DFT results

According to rev-vdW-DF2, the band of the antisymmetric N-H stretch of NH2 bonded to Hf and Si (one mode per cell) at the reacting site after the step N-H* + Hf(NEtMe)4 → N-Hf(NEtMe)3* + HNEtMe on (NH2 + H)/Si(100)-(2×1) with one pair on every dimer and all pairs oriented alike along the row (1.2 nm² surface cell) (remark: not checked against measurements; the product may have lower forms) has an infrared intensity I⊥ (per cell, field perpendicular to the surface plane) of 0.1 km/mol.